First-principles data

* MgAu (110)/YOF (0001) stack: r2SCAN+rVV10 with HSE06 band edges (remark: this method failed a lab check: a barrier's change between two metals on one substrate) electron barrier 1.96 eV, hole barrier 4.70 eV